formula  symmetry  case  method  remark  result
AlH3(N(CH3)3) adsorbed on Al-terminated RuAl(100) precovered with 3.1 (Cp) per nm²  -  1.61 nm² cell  rev-vdW-DF2  -  net charge of the adsorbed species by Bader analysis -0.75 e; work function change upon adsorption, ΔΦ -0.58 eV; largest harmonic frequency of the adsorbed species 3071 cm^-1
3C-silicon carbide  F4̄3m, no. 216  point defect Fe_Si, 3C polytype, charge -1, spin 5/2, about Td symmetry, nucleus: C with 4 Si at 1.87 to 1.89 Å, 4.77 Å from the atom with the most spin, mean of 12 alike  PBEsol on HSE06 geometries  -  ¹³C isotropic hyperfine parameter a_iso 3.22 MHz; b(¹³C) (where A∥ = a + 2b) 0.49 MHz; net unpaired spin inside the atomic Voronoi polyhedron 0.019 electrons
gallium arsenide (GaAs)  -  point defect Ir_Ga, most stable geometry for each charge state  DD-r2SCAN  the spin is unsure  charge-state -1 relaxation volume, Fermi level pinned to the valence band edge -0.7 Å³; relaxation volume in charge state -1 with the Fermi level at the conduction band minimum -18.8 Å³; formation energy shift per percent of tensile biaxial (001) strain, q = -1, at E_F = E_V 4 meV/%; strain derivative of the defect formation energy under uniaxial tension along [110], charge state -1, Fermi level at the VBM 2 meV/%
ordered Mg₀.₇₅Cd₀.₂₅Te  P4̄3m, no. 215  point defect Ru_Mg, ordered alloy  DD-RSH-CAM  spin-orbit coupling matters here, and is left out; less sure for a partly filled d or f shell; a charge may not be stable  ε(2+/+) − E_v 0.04 eV; E_c − ε(2+/+) 3.32 eV